compound & symmetry & system & theory & remark & result \\
\hline
PtNi4CuAl4 & Amm2 & - & PET-OMat-S (machine-learned potential) & - & formation energy -0.6 eV per atom \\
(110) RhAuCu$_2$ surface & P4/mmm, tetragonal & 7.8 Å thin film & LDA & doubtful: it includes the strain energy of another functional's geometry & surface energy 2.0 J/m² \\
TiNiSi$_2$ & P4/nmm, tetragonal & - & HSE06 & - & theoretical band gap 0.0 eV \\
(10$\bar{1}$0) YAu$_2$In surface & P6$_3$/mmc, hexagonal & 12.2 Å thin film & SOGGA & doubtful: it includes the strain energy of another functional's geometry & surface energy 1.5 J/m² \\
Sc$_2$MnS$_4$ & I4$_1$/amd, tetragonal & indium on the scandium site, substituted fraction x = 1/8 & PBEsol & not the ground state & net spin moment of the cell 20 μB; largest spin moment on one atom 4.097 μB \\
Hf3Zr2V3N8 & R3m & C substituting for N (site 3 of 8), 12.5% C & optB88-vdW & doubtful: the cell's symmetry or starting geometry may have kept it from a lower structure & density of states within about 0.4 eV of the Fermi level 0.570 states/eV per atom \\
Sc2SbTe & P4/mmm & P substituting for Te, 1 in 8 & r²SCAN+SOC & doubtful: it includes the strain energy of another functional's geometry & substitution energy -1.0 eV \\
Zr$_2$GaSb$_3$ & P$\bar{4}$m2, tetragonal & - & PBEsol & - & density of states within about 0.4 eV of the Fermi level 0.368 states/eV per atom \\
Sn5Se5S & C2/m & (100) surface, 6.1 Å film & r²SCAN+SOC & - & density of states within about 0.2 eV of the Fermi level 0.425 states/eV per atom \\
SrP$_3$ & C2/m, monoclinic & - & HSE06 & - & theoretical widest gap near the Fermi level 0.985 eV; theoretical gap between filled and empty levels 0.985 eV \\
(110) BaInTaO$_5$ surface & C2/c, monoclinic & 11.0 Å thin film & HSE06 & - & electron affinity 2.0 eV \\
TiNbRu$_2$ & P4/mmm, tetragonal & tantalum on the niobium site, substituted fraction x = 1/8 & optB88-vdW & doubtful: it includes the strain energy of another functional's geometry & substitution energy -0.4 eV \\
TaW$_3$S$_4$Se$_4$ & Pmm2, orthorhombic & chlorine on the selenium site (next to 3 W), substituted fraction x = 1/8 & MS1 & - & density of states within about 0.4 eV of the Fermi level 0.285 states/eV per atom \\
Al$_5$GaP$_2$As$_4$ & C2, monoclinic & - & GFN1-xTB (tight binding) & - & volume 17 Å³ per atom \\
O1-nickel(IV) oxide & P$\bar{3}$m1, trigonal & cadmium on the nickel site, 11.1% Cd doping & r²SCAN+rVV10 & - & net spin moment of the cell 2 μB; largest spin moment on one atom 0.309 μB \\
(110) Pd$_2$Ag$_2$Al surface & I4/mmm, tetragonal & 6.1 Å thin film & HSE06 & - & work function 4.3 eV \\
NbWIrO9 & P3 & neutral H interstitial, 36-atom cell, from the pure elements & PBEsol & - & formation energy -1.8 eV \\
(100) MoAl$_4$ surface & I4/m, tetragonal & 9.8 Å thin film & LDA & - & work function 4.7 eV \\
Hf3S2SeTe3 & - & neutral S vacancy in a sheet, 36-atom cell & r²SCAN & doubtful: the moment doesn't fit the electron count, so bands are partly filled on this k-mesh & net spin moment of the cell 0.502 μB; largest spin moment on one atom 0.032 μB \\
TiPd$_2$ & I4/mmm, tetragonal & vanadium on the palladium site, substituted fraction x = 1/18 & r²SCAN & - & density of states within about 0.4 eV of the Fermi level 0.581 states/eV per atom; spin polarisation near the Fermi level 4.66 %; net spin moment of the cell 3.043 μB; largest spin moment on one atom 2.311 μB \\
(11$\bar{2}$0) AuCuSn$_2$ surface & R$\bar{3}$, rhombohedral & 11.0 Å thin film & r²SCAN+SOC & - & work function 4.5 eV \\
SrCa$_2$Zn$_2$ & Cmmm, orthorhombic & - & r²SCAN & - & density of states within about 0.2 eV of the Fermi level 0.780 states/eV per atom \\
Ga$_4$Al$_2$BP$_7$ & R3m, rhombohedral & germanium on the aluminum site (site 2 of 2), substituted fraction x = 1/6 & LDA & doubtful & net spin moment of the cell 0.401 μB; largest spin moment on one atom 0.057 μB \\
Ta$_4$Nb$_3$ & R$\bar{3}$m, rhombohedral & neutral tantalum vacancy (next to 4 Nb and 4 Ta), simulation box of 28 atoms & HSE12s & - & density of states within about 0.4 eV of the Fermi level 1.051 states/eV per atom \\
(110) MoCoSi surface & F$\bar{4}$3m, cubic & 5.8 Å thin film & PBEsol & - & work function 4.8 eV \\
(101) TlSe-type thallium indium telluride surface & - & 8.1 Å thin film & PET-OMat-S (machine-learned potential) & - & surface energy 0.3 J/m² \\
Y$_3$Pd$_2$ & R$\bar{3}$, rhombohedral & hafnium on the yttrium site (10-fold site), substituted fraction x = 1/18 & SG4 & - & density of states within about 0.4 eV of the Fermi level 1.022 states/eV per atom \\
HfZrSe3Te & P-3m1 & - & HISS & - & density of states within about 0.4 eV of the Fermi level 0.090 states/eV per atom \\
TaRh$_2$Zn & I4/mmm, tetragonal & mercury on the zinc site, substituted fraction x = 1/8 & PBEsol & - & density of states within about 0.4 eV of the Fermi level 0.338 states/eV per atom \\
rock-salt indium(II) selenide & - & beryllium on the indium site, substituted fraction x = 1/16 & SCAN+rVV10 & - & density of states within about 0.4 eV of the Fermi level 0.383 states/eV per atom \\
MgHf4InC2 & P-6m2 & - & r²SCAN & - & lattice constant a 3.294 Å; lattice constant c 15.25 Å \\
(10$\bar{1}$0) Y$_2$RuFe$_3$ surface & P6$_3$/mmc, hexagonal & 8.7 Å thin film & HSE06 & - & net magnetic moment 1.3 μB per atom \\